Calculated properties

- CaMg$_{2}$Co$_{9}$ (R$\bar{3}$m), neutral Mg$_{Co}$ defect (site 2 of 3), supercell of 36 atoms: DFT (PBEsol) avg. 1NN radial relaxation around the defect (+ outward, − inward) 0.078 Å, maximum host-atom displacement 0.095 Å
- Ir$_{2}$CuZn$_{5}$ (I4/mmm), neutral V$_{Zn}$ defect (next to 4 Ir and 8 Zn), supercell of 32 atoms: r2SCAN meta-GGA avg. 1NN radial relaxation around the defect (+ outward, − inward) -0.041 Å, maximum host-atom displacement 0.104 Å
- YNb$_{2}$Pd$_{9}$ (P4/mmm), neutral V$_{Nb}$ defect, supercell of 24 atoms: r2SCAN meta-GGA avg. 1NN radial relaxation around the defect (+ outward, − inward) -0.008 Å, maximum host-atom displacement 0.150 Å
- ScHfPt (Pnma), neutral V$_{Pt}$ defect, supercell of 24 atoms: r2SCAN meta-GGA avg. 1NN radial relaxation around the defect (+ outward, − inward) -0.023 Å, maximum host-atom displacement 0.422 Å
- Ta$_{2}$Ru$_{3}$ (I4/mmm), neutral V$_{Ru}$ defect (next to 6 Ru and 8 Ta), supercell of 25 atoms: r2SCAN meta-GGA avg. 1NN radial relaxation around the defect (+ outward, − inward) -0.033 Å, maximum host-atom displacement 0.073 Å
- Mo$_{3}$VS$_{6}$Se$_{2}$ (P3m1), neutral Vac$_{S}$ defect (site 3 of 6), supercell of 36 atoms: r2SCAN+D3(BJ) avg. 1NN radial relaxation around the defect (+ outward, − inward) 0.015 Å, maximum host-atom displacement 0.084 Å
- In$_{8}$Te$_{3}$Se$_{2}$S$_{3}$ (Cm), neutral In$_{Te}$ defect (site 1 of 3), supercell of 48 atoms: r2SCAN meta-GGA avg. 1NN radial relaxation around the defect (+ outward, − inward) -0.073 Å, maximum host-atom displacement 0.645 Å
- TiPdNiGa (F$\bar{4}$3m), neutral V$_{Pd}$ defect, supercell of 32 atoms: r2SCAN meta-GGA avg. 1NN radial relaxation around the defect (+ outward, − inward) -0.126 Å, maximum host-atom displacement 0.191 Å
- Ti$_{3}$NbPt$_{12}$ (P4/mmm), neutral Ti$_{Pt}$ defect (site 2 of 5), supercell of 32 atoms: r2SCAN meta-GGA avg. 1NN radial relaxation around the defect (+ outward, − inward) 0.003 Å, maximum host-atom displacement 0.048 Å
- InAlAsSb (Pm), neutral V$_{Sb}$ defect (next to 2 Al and 2 In), supercell of 24 atoms: r2SCAN meta-GGA avg. 1NN radial relaxation around the defect (+ outward, − inward) -0.135 Å, maximum host-atom displacement 0.832 Å
- Ge$_{3}$Si$_{3}$C$_{2}$ (Pmm2), neutral V$_{Si}$ defect (site 2 of 3), supercell of 32 atoms: r2SCAN meta-GGA avg. 1NN radial relaxation around the defect (+ outward, − inward) -0.344 Å, maximum host-atom displacement 0.460 Å
- K$_{2}$H$_{6}$CoP$_{2}$O$_{8}$ (C2/m), neutral V$_{H}$ defect (next to 1 O), supercell of 38 atoms: r2SCAN meta-GGA avg. 1NN radial relaxation around the defect (+ outward, − inward) 0.200 Å, maximum host-atom displacement 0.781 Å